MnCoRuZn in F-43m was studied in r2SCAN, where its zinc 3d occupation number per atom equals 9.9 and its band center ε_3d − EF of occupied Zn states equals -7.03 eV.
HgAs2 in P-3m1 was studied in r2SCAN+rVV10, where its mercury 5d occupation number per atom equals 10, its Hg 5d-band center vs. VBM (occupied states) equals -6.21 eV, its arsenic 4s occupation number per atom equals 1.8, its As 4s-band center vs. VBM (occupied states) equals -10.81 eV, its arsenic 4p occupation number per atom equals 3.2 and its As 4p-band center vs. VBM (occupied states) equals -3.87 eV.
Within r2SCAN+rVV10, Ag3InBr8 in C2/m is found to have a silver 4d occupation number per atom of 9.7, a band center ε_4d − EF of occupied Ag states of -3.15 eV, an indium 5s occupation number per atom of 0.9, a band center ε_5s − EF of occupied In states of -6.58 eV, an indium 5p occupation number per atom of 1.5 and a bromine 4p occupation number per atom of 5.4.
Ca2NiCu3Ge4 in P-4m2 was studied in r2SCAN, where its nickel 3d occupation number per atom equals 8.9, its band center ε_3d − EF of occupied Ni states equals -1.91 eV, its copper 3d occupation number per atom equals 9.7, its band center ε_3d − EF of occupied Cu states equals -3.61 eV, its germanium 4s occupation number per atom equals 1.6 and its band center ε_4s − EF of occupied Ge states equals -8.75 eV.
Within r2SCAN, Pd5Pt5Al2 in C2/m is found to have a palladium 4d occupation number per atom of 9.3, a band center ε_4d − EF of occupied Pd states of -2.90 eV, a platinum 5d occupation number per atom of 9.0, a band center ε_5d − EF of occupied Pt states of -3.15 eV, an aluminum 3p occupation number per atom of 2.1 and a band center ε_3p − EF of occupied Al states of -4.60 eV.
Within r2SCAN+rVV10, LaRhTe in F-43m is found to have a tellurium 5s occupation number per atom of 1.6, a Te 5s-band center vs. VBM (occupied states) of -11.74 eV, a tellurium 5p occupation number per atom of 4.3 and a Te 5p-band center vs. VBM (occupied states) of -3.67 eV.
ZrNb3Ir6 in P21/m was studied in r2SCAN, where its zirconium 4d occupation number per atom equals 3.0, its band center ε_4d − EF of occupied Zr states equals -3.21 eV, its niobium 4d occupation number per atom equals 4.1, its band center ε_4d − EF of occupied Nb states equals -2.95 eV, its iridium 5d occupation number per atom equals 7.9 and its band center ε_5d − EF of occupied Ir states equals -3.29 eV.
Within r2SCAN, Ba3In2(AsO4)4 in P21/c is found to have a barium 5p occupation number per atom of 5.9, a Ba 5p-band center vs. VBM (occupied states) of -10.09 eV, an indium 5s occupation number per atom of 0.5, an In 5s-band center vs. VBM (occupied states) of -5.21 eV, an indium 5p occupation number per atom of 0.7 and an In 5p-band center vs. VBM (occupied states) of -3.62 eV.
CaCu6As4 in I4/mmm was studied in r2SCAN, where its copper 3d occupation number per atom equals 9.7, its band center ε_3d − EF of occupied Cu states equals -3.17 eV, its arsenic 4s occupation number per atom equals 1.7, its band center ε_4s − EF of occupied As states equals -11.89 eV, its arsenic 4p occupation number per atom equals 4.2 and its band center ε_4p − EF of occupied As states equals -4.13 eV.
Within r2SCAN, Ni2Cu3 in R-3m is found to have a nickel 3d occupation number per atom of 8.8, a band center ε_3d − EF of occupied Ni states of -2.15 eV, a copper 3d occupation number per atom of 9.8 and a band center ε_3d − EF of occupied Cu states of -3.07 eV.
TiZnSn in Cmmm was studied in r2SCAN, where its tin 5p occupation number per atom equals 3.2 and its band center ε_5p − EF of occupied Sn states equals -3.80 eV.
YPd in Pnma was studied in r2SCAN, where its yttrium 4d occupation number per atom equals 1.9, its band center ε_4d − EF of occupied Y states equals -2.25 eV, its palladium 4d occupation number per atom equals 9.3 and its band center ε_4d − EF of occupied Pd states equals -3.44 eV.
Within r2SCAN, Cr3Mn3Ni16Si7 in R3m is found to have a silicon 3p occupation number per atom of 3.3 and a band center ε_3p − EF of occupied Si states of -4.71 eV.
Ca3Pt3Ga8 in Immm was studied in r2SCAN, where its platinum 5d occupation number per atom equals 9.1, its band center ε_5d − EF of occupied Pt states equals -3.52 eV, its gallium 4s occupation number per atom equals 1.1, its band center ε_4s − EF of occupied Ga states equals -6.74 eV, its gallium 4p occupation number per atom equals 2.4 and its band center ε_4p − EF of occupied Ga states equals -3.36 eV.
Within r2SCAN, La2Nb3Si4 in P21/c is found to have a lanthanum 5d occupation number per atom of 2.5, a band center ε_5d − EF of occupied La states of -2.43 eV, a lanthanum 4f occupation number per atom of 0.2, a band center ε_4f − EF of occupied La states of -1.73 eV, a niobium 4d occupation number per atom of 4.3 and a band center ε_4d − EF of occupied Nb states of -1.95 eV.
ZnVTeO6 in C2/c was studied in r2SCAN, where its zinc 3d occupation number per atom equals 9.9, its Zn 3d-band center vs. VBM (occupied states) equals -5.61 eV, its vanadium 3d occupation number per atom equals 2.9, its V 3d-band center vs. VBM (occupied states) equals -3.58 eV, its tellurium 5s occupation number per atom equals 0.7 and its Te 5s-band center vs. VBM (occupied states) equals -10.82 eV.
NiAsSe in P21/c was studied in r2SCAN, where its selenium 4p occupation number per atom equals 4.4 and its band center ε_4p − EF of occupied Se states equals -4.35 eV.
Nb8Ru in I4/mmm was studied in r2SCAN, where its niobium 4d occupation number per atom equals 4.2, its band center ε_4d − EF of occupied Nb states equals -1.80 eV, its ruthenium 4d occupation number per atom equals 7.2 and its band center ε_4d − EF of occupied Ru states equals -2.74 eV.
Within r2SCAN+rVV10, YTeO3(NO3) in Cmce is found to have an yttrium 4d occupation number per atom of 1.1, an Y 4d-band center vs. VBM (occupied states) of -3.11 eV, a nitrogen 2p occupation number per atom of 1.8, a N 2p-band center vs. VBM (occupied states) of -8.60 eV, a tellurium 5s occupation number per atom of 1.3 and a Te 5s-band center vs. VBM (occupied states) of -7.66 eV.
YSc5Ga3 in P63/mcm was studied in r2SCAN, where its gallium 4p occupation number per atom equals 2.8 and its band center ε_4p − EF of occupied Ga states equals -1.86 eV.
SnSi7N10 in Pc was studied in r2SCAN, where its tin 5s occupation number per atom equals 1.8, its Sn 5s-band center vs. VBM (occupied states) equals -4.45 eV, its tin 5p occupation number per atom equals 1.1, its Sn 5p-band center vs. VBM (occupied states) equals -2.44 eV, its silicon 3p occupation number per atom equals 1.1 and its Si 3p-band center vs. VBM (occupied states) equals -5.40 eV.
Within r2SCAN+rVV10, CaIn2SnBi2 in Pmc21 is found to have an indium 5s occupation number per atom of 1.5, a band center ε_5s − EF of occupied In states of -4.70 eV, an indium 5p occupation number per atom of 1.6, a tin 5s occupation number per atom of 1.7, a band center ε_5s − EF of occupied Sn states of -7.29 eV and a tin 5p occupation number per atom of 2.9.
Within r2SCAN, Ti4Mn2Zn3C3 in C2/c is found to have a carbon 2p occupation number per atom of 3.4 and a band center ε_2p − EF of occupied C states of -3.80 eV.
Pb2PtPuO6 in C2/m was studied in r2SCAN+U, where its plutonium 6d occupation number per atom equals 1.5, its band center ε_6d − EF of occupied Pu states equals -4.99 eV, its plutonium 5f occupation number per atom equals 4.9, its band center ε_5f − EF of occupied Pu states equals -2.05 eV, its oxygen 2p occupation number per atom equals 4.7 and its band center ε_2p − EF of occupied O states equals -3.73 eV.
Within r2SCAN+rVV10, PtGa2I6Cl2 in C2/m is found to have a platinum 5d occupation number per atom of 8.9, a Pt 5d-band center vs. VBM (occupied states) of -1.88 eV, a gallium 4s occupation number per atom of 1.0, a Ga 4s-band center vs. VBM (occupied states) of -7.31 eV, a gallium 4p occupation number per atom of 1.7 and an iodine 5p occupation number per atom of 5.1.
Within r2SCAN+rVV10, Na8SnSb4 in Fd-3m is found to have a tin 5s occupation number per atom of 1.4, a Sn 5s-band center vs. VBM (occupied states) of -7.69 eV, a tin 5p occupation number per atom of 2.6, an antimony 5s occupation number per atom of 1.7, a Sb 5s-band center vs. VBM (occupied states) of -8.11 eV and an antimony 5p occupation number per atom of 4.4.
Ca2RuO4 in I4/mmm was studied in r2SCAN, where its ruthenium 4d occupation number per atom equals 5.9, its band center ε_4d − EF of occupied Ru states equals -4.24 eV, its oxygen 2p occupation number per atom equals 5.1 and its band center ε_2p − EF of occupied O states equals -4.14 eV.
Within r2SCAN, AgAu5Zn8 in I-4 is found to have a silver 4d occupation number per atom of 9.9, a band center ε_4d − EF of occupied Ag states of -4.89 eV, a gold 5d occupation number per atom of 9.8, a band center ε_5d − EF of occupied Au states of -5.12 eV, a zinc 3d occupation number per atom of 10 and a band center ε_3d − EF of occupied Zn states of -7.77 eV.
SrHgGeS4 in Ama2 was studied in r2SCAN+rVV10, where its mercury 5d occupation number per atom equals 9.9, its Hg 5d-band center vs. VBM (occupied states) equals -6.24 eV, its germanium 4s occupation number per atom equals 1.2, its Ge 4s-band center vs. VBM (occupied states) equals -10.16 eV, its germanium 4p occupation number per atom equals 2.2 and its sulfur 3p occupation number per atom equals 4.9.
LaPd2Bi in P63/mmc was studied in r2SCAN, where its bismuth 6s occupation number per atom equals 1.6, its band center ε_6s − EF of occupied Bi states equals -11.29 eV, its bismuth 6p occupation number per atom equals 3.4 and its band center ε_6p − EF of occupied Bi states equals -2.91 eV.
Within r2SCAN+rVV10, C17H12Br2S5 in P-1 is found to have a carbon 2p occupation number per atom of 3.1, a hydrogen 1s occupation number per atom of 0.7, a H 1s-band center vs. VBM (occupied states) of -6.23 eV, a sulfur 3p occupation number per atom of 4.0, a S 3p-band center vs. VBM (occupied states) of -3.48 eV and a bromine 4p occupation number per atom of 5.1.
Within r2SCAN, MgZr2F10 in C2/c is found to have a zirconium 4d occupation number per atom of 1.4, a Zr 4d-band center vs. VBM (occupied states) of -2.87 eV, a fluorine 2p occupation number per atom of 5.6 and a F 2p-band center vs. VBM (occupied states) of -1.65 eV.